Simulation summary

Task: estimate the ωB97X-D3(BJ) result for gaseous InMe(OMe)⁺ (singlet, cation of: methoxo(methyl)indium).
Answer: In-C distance (center to ligand) 2.075 Å, In-O distance 1.882 Å and C-In-O angle 173 degrees

Task: estimate the ωB97X-D3(BJ) result for gaseous InMeF2 (name: difluoro(methyl)indium).
Answer: In-C distance 2.109 Å, In-F distance (center to ligand) 1.945 Å, C-In-F angle 127 degrees and F-In-F angle 107 degrees

Q: What does ωB97X-D3(BJ) give for gaseous InEt(hmds)⁻ (singlet, anion of: (bis(trimethylsilyl)amido)(ethyl)indium)?
A: The In-C distance (center to ligand) is 2.302 Å, the In-N distance is 2.321 Å and the C-In-N angle is 91 degrees.

Q: What does ωB97X-D3(BJ) give for gaseous InMe3(py) (name: trimethyl(pyridine)indium)?
A: The In-C distance (center to ligand) is 2.167 Å, the In-N distance is 2.377 Å, the C-In-C angle is 119 degrees, the smallest C-In-N angle is 96 degrees and the largest C-In-N angle is 97 degrees.

Q: What does ωB97X-D3(BJ) give for gaseous InMe2(NH3) (name: amminedimethylindium)?
A: The In-C distance (center to ligand) is 2.188 Å, the In-N distance is 2.463 Å, the C-In-C angle is 118 degrees and the C-In-N angle is 93 degrees.

Q: What does PBE0-D3(BJ) give for gaseous InMe(OH)2?
A: The In-C distance (centre to ligand) is 2.122 Å, the In-O distance (centre to ligand) is 1.993 Å, the intrinsic atomic orbital charge on the central In is 1.26 e and the Bader charge on the central In is 1.60 e.

Q: What does ωB97X-D3(BJ) give for the product complex of the gas-phase silylation InCp + SiH4 → In(SiH3) + CpH (total electron spin 0)?
A: The In-C distance (bond that the reaction breaks) is 3.04 Å, the In-C Mayer bond order (bond that the reaction breaks) is 0.28, the H-Si distance (bond that the reaction breaks) is 2.73 Å, the H-Si Mayer bond order (bond that the reaction breaks) is 0.00, the In-Si distance (bond that the reaction forms) is 2.70 Å and the In-Si Mayer bond order (bond that the reaction forms) is 0.80.

Q: What does ωB97X-D3(BJ) give for gaseous InMeBr2 (name: dibromo(methyl)indium)?
A: The In-C distance is 2.120 Å, the In-Br distance (center to ligand) is 2.444 Å, the Br-In-Br angle is 112 degrees and the Br-In-C angle is 124 degrees.

Task: estimate the ωB97X-D3(BJ) result for gaseous InEt2(hmds)⁺ (doublet, cation of: (bis(trimethylsilyl)amido)diethylindium (INCA-1)).
Answer: In-C distance (center to ligand) 2.121 Å, In-N distance 2.220 Å, C-In-C angle 148 degrees and C-In-N angle 106 degrees

Q: What does PBE0-D3(BJ) give for gaseous InMe2(Me-amd) (Me-amd: N,N'-dimethylacetamidinato)?
A: The In-C distance (centre to ligand) is 2.154 Å, the shortest In-N distance (centre to ligand) is 2.226 Å, the longest In-N distance (centre to ligand) is 2.229 Å, the intrinsic atomic orbital charge on the central In is 1.01 e and the Bader charge on the central In is 1.41 e.

Q: What does ωB97X-D3(BJ) give for gaseous InMeI2⁺ (doublet, cation of: diiodo(methyl)indium)?
A: The In-C distance is 2.099 Å, the In-I distance (center to ligand) is 2.665 Å, the smallest C-In-I angle is 142 degrees, the largest C-In-I angle is 143 degrees and the I-In-I angle is 75 degrees.

Q: What does ωB97X-D3(BJ) give for the In(CH3)2Cl···BCl2CH3 product complex formed by gas-phase ligand exchange between In(CH3)3 and BCl3 (total electron spin 0)?
A: The In-C distance (bond that the reaction breaks) is 3.95 Å, the In-C Mayer bond order (bond that the reaction breaks) is 0.00, the B-Cl distance (bond that the reaction breaks) is 1.97 Å, the B-Cl Mayer bond order (bond that the reaction breaks) is 0.82, the In-Cl distance (bond that the reaction forms) is 2.58 Å and the In-Cl Mayer bond order (bond that the reaction forms) is 0.43.

Task: estimate the ωB97X-D3(BJ) result for gaseous InMe(OMe)2 (name: dimethoxo(methyl)indium).
Answer: In-C distance (center to ligand) 2.113 Å, In-O distance (center to ligand) 1.984 Å, C-In-O angle 122 degrees and O-In-O angle 115 degrees

Q: What does ωB97X-D3(BJ) give for gaseous In(tBu)3⁻ (doublet, anion of: tris(tert-butyl)indium)?
A: The In-C distance (center to ligand) is 2.265 Å and the C-In-C angle is 110 degrees.

Task: estimate the ωB97X-D3(BJ) result for gaseous InMe(NiPr2) (name: (diisopropylamido)(methyl)indium).
Answer: In-C distance (center to ligand) 2.192 Å, In-N distance 2.059 Å and C-In-N angle 119 degrees

Q: What does ωB97X-D3(BJ) give for gaseous InMe(O2CH) (name: (formato)(methyl)indium)?
A: The In-C distance (center to ligand) is 2.180 Å, the In-O distance (center to ligand) is 2.274 Å, the C-In-O angle is 107 degrees and the O-In-O angle is 58 degrees.